Ge₂ClF₅ (I4mm) by evGW0@PBEsol => calculated band gap E_g 5.59 eV
Hf₂AlN₃ (Immm) by vdW-DF-C09 => density of states within about 0.2 eV of the Fermi energy 0.226 states/eV per atom
Zn₂Ga₃AlO₈ (R3̄m), (0001)-plane biaxial strain: +3%, cell clamped out of plane by r²SCAN+D4 => orientationally averaged electronic relative permittivity ε_r,∞ 3.808, directionally averaged long-wavelength refractive index 1.951, signed birefringence (n_ε − n_ω) -0.042
alpha-Sr2VO4 (I4/mmm) by PBEsol+DMFT => maximum dynamically screened moment of a d shell in the paramagnetic state 0.677 Bohr magnetons, largest instantaneous d-shell magnetic moment 1.575 Bohr magnetons, m*/m_band 2.097
Hf₃Mo₂Pd (P4/mmm), using the Nb₃Mo₂Pd cell parameters by BLYP => density of states within about 0.2 eV of the Fermi energy 0.865 states/eV per atom
Ge₇C (Cm) by HSE06 => average volume per atom 19.9 Å^3/atom
Hg2BeSSe2 (P3m1) by r²SCAN+SOC => enthalpy of formation -0.40 eV/atom
FeCo₂AlC (P4/mmm), biaxially strained by -1% in the (100) plane by HSE06 => density of states within about 0.2 eV of the Fermi energy 0.071 states/eV per atom, spin polarisation of the electronic states near the Fermi level 37.25 %, largest local magnetic moment (spin contribution) 2.571 Bohr magnetons
α-Ti (P63/mmc) by HSE06 => density of states within about 0.2 eV of the Fermi energy 0.564 states/eV per atom, Fermi-surface average of v_F 4.212 10⁵ m/s
MoRh₆Sn (P4/mmm) by PBEsol => average volume per atom 14.3 Å^3/atom
Ta₂Ti₂VN₅ (P6̄m2) by r2SCAN => intrinsic resistivity at 300 K 84.6 uOhm cm
AgAcPb₂Se₄ (I4/mmm) by PBEsol => Debye temperature Θ_D from the average sound velocity 184.6 K
MnCrB₂ (Amm2) by PBEsol => calculated band gap E_g 0.00 eV
TaNb3Mo4 (Pmmm), -0.8% uniaxial strain along [010] by r²SCAN+SOC => average volume per atom 16.6 Å^3/atom
Cd₃Ag (Cmmm) by SOGGA => average volume per atom 18.9 Å^3/atom
MgZnSeS (P1), -2.4% biaxial strain in the (001) plane by HSE06 => calculated band gap E_g 2.87 eV
Hf₂Mn₃Fe (R3̄m), +2% strain applied along the [0001] axis by r2SCAN => net spin moment 0.91 μB/atom
LiCaZnF₆ (P312) by HSE06 (remark: doubtful: a missing or small moment may come from starting with too little spin, or none) => density of states within about 0.2 eV of the Fermi energy 0.911 states/eV per atom
Ca₂CN₂BrI (Cm) by LAK => enthalpy of formation -1.58 eV/atom
In₂TeSe (Cm) by HSE06+D3 => excess enthalpy over a mechanical mixture of R3m InSe and R3m InTe 7.773 meV atom⁻¹
OsTlOCl₄ (C2/m) by HISS => calculated band gap E_g 0.00 eV
RhGe₂ (I4/mcm) by r2SCAN => density of states within about 0.2 eV of the Fermi energy 0.392 states/eV per atom, G_H 58.16 GPa, E_VRH 154.8 GPa, C11 278.7 GPa, C12 93.03 GPa, C13 90.67 GPa
YScAu4 (C2/m) by PET-OMat-S (machine-learned potential) => average volume per atom 20.0 Å^3/atom
Al5P2As2Sb (I-4m2) by PBEsol => Debye temperature Θ_D from the average sound velocity 393.6 K